Simulation summary

compound & functional & remark & result \\
\hline
TaC(100)/orthorhombic perovskite BaTiO$_{3}$(100) & r²SCAN+rVV10 with HSE06 band edges & this method failed a lab check: a barrier's change between two metals on one substrate & electron barrier 0.14 eV; hole barrier 3.38 eV \\
Co(0001) on AlF3(01−12) (rhombohedral trifluoride structure) & r²SCAN+rVV10 with HSE06 band edges & - & electron barrier 2.29 eV \\
YIn/AlGaN$_{2}$(000-1) stack & r²SCAN with HSE06 band edges & this method failed its lab check & electron barrier 1.47 eV; hole barrier 2.72 eV \\
ZrRu$_{2}$/CdS(0001) stack & r²SCAN with HSE06 band edges & this method failed its lab check & electron barrier -0.35 eV; hole barrier 2.51 eV \\
Nb(100)/Y$_{6}$WO$_{12}$(01-12) & r²SCAN+rVV10 with HSE06 band edges & this method failed a lab check: a barrier's change between two metals on one substrate & electron barrier 0.41 eV; hole barrier 4.00 eV \\
V$_{3}$Rh/CdZnTe$_{2}$(110) stack & r²SCAN with HSE06 band edges & this method failed its lab check & electron barrier 0.34 eV; hole barrier 1.13 eV \\
interface between amorphous DyO0.91N0.39 and GaN & r²SCAN with hybrid band edges & a learned potential made the glass; this method failed a lab check: barrier for electrons; 4f levels left out & electron barrier 0.576 eV \\
interface between Na(110) and Sr-ended SrHfO$_{3}$(101) & r²SCAN+rVV10 with HSE06 band edges & - & electron barrier 1.86 eV \\
amorphous Ga2Hf2O7 on InGaAs2 & r²SCAN with hybrid band edges & a learned potential made the glass; this method failed its lab check & electron barrier 2.146 eV; hole barrier 2.93 eV \\
ScSb(100)/Y$_{2}$GeO$_{5}$(10-1) & r²SCAN+rVV10 with HSE06 band edges & this method failed a lab check: a barrier's change between two metals on one substrate & electron barrier 1.43 eV; hole barrier 4.43 eV \\
Be$_{0.6}$Tb$_{0.4}$O$_{1.2}$/GaN insulator-semiconductor interface & r²SCAN with hybrid band edges & a learned potential made the glass; this method failed a lab check: barrier for electrons; 4f levels left out & electron barrier 1.907 eV \\
Ta$_{3}$Sn/c-BN(001) stack & r²SCAN with HSE06 band edges & this method failed its lab check & electron barrier 3.44 eV; hole barrier 2.34 eV \\